r2SCAN run on Sn3Sb2Te2 (space group No. 166) finished: hyperbolic window width ΔE = 0.00 eV, chroma C* = 2, lightness L* = 88, CIELAB red–green component = 0.00, CIELAB yellow-blue coordinate b* = -2, minimum plasma energy over polarizations = 5.40 eV
r2SCAN run on Li2CaB3 (space group Cmcm) finished: second-highest principal plasma energy divided by the highest = 0.28, integrated solar absorptance A_sol of an optically flat surface = 56 %, T_vis (daylight, 10 nm thick film) = 68 %, plasmonic quality factor −ε1/ε2 at 633 nm = 0.90, reflectance (633 nm) = 40 %, polarization-dependent reflectance difference (633 nm) = 68 points
r2SCAN+rVV10 run on Tm3As2S3 (space group No. 38) finished: volume per atom = 20.0 Å³ per atom
r2SCAN run on Cu9Al3Si (space group No. 215) finished: mass per unit volume = 7.10 g/cm³, decomposition energy (negative if stable) = 25 meV atom⁻¹, cohesive energy per atom = 4.05 eV atom⁻¹, total DOS at the Fermi energy = 0.17 per eV per atom
r2SCAN+rVV10 run on distorted 1T-NbTe2 finished: current spin polarisation (positive for majority spin) = 0.00 %, rms Fermi velocity = 3.52 10⁵ m/s, minimum plasma frequency over all directions = 1.19 eV, ρλ = 42.9 10⁻¹⁶ Ω m², ρ0λ along the optimal transport axis = 21.8 10⁻¹⁶ Ω m², highest ρλ among the transport axes = 104.8 10⁻¹⁶ Ω m²
r2SCAN run on LaThSc2Bi2Sb2(01-18) (space group No. 166) finished: surface energy per unit area = 0.55 J/m^2
r2SCAN run on Ca2SmRh (space group P3m1), (0001) surface finished: surface energy per unit area = 0.40 J/m^2
r2SCAN run on BaNb2Si4O14 (space group No. 35) finished: shear modulus μ = 57 GPa, E = 146 GPa